Calculated properties

Task: estimate the r2SCAN+rVV10 result for the reaction Mo(CO)6 → Mo(CO)5* + CO* at a full inhibitor layer of pyridine (bound by pyridine → C5H4N* + ½ H2; 4.6 per nm²), less one molecule per cell, on pristine Mo(110) (lateral cell area: 1.54 nm²).
Answer: reacting Mo-C distance at the transition state (shorter of two) 2.04 Å, reacting Mo-C distance at the transition state (longer of two) 2.78 Å and reacting Mo-Mo distance at the transition state 2.88 Å

Task: estimate the r2SCAN+rVV10 result for the reaction Mo(CO)6 → Mo(CO)5* + CO* at a full inhibitor layer of bis(dimethylamino)dimethylsilane (bound by SiMe2(NMe2)2 → SiC4H12N* + C2H6N*; 1.3 per nm²) on pristine W(110) (lateral cell area: 1.48 nm²) (remark: other bonds change too; the inhibitors move aside, over an unknown barrier).
Answer: reacting Mo-C distance at the transition state 3.15 Å, reacting Mo-W distance at the transition state 3.60 Å and reacting C-W distance at the transition state 2.20 Å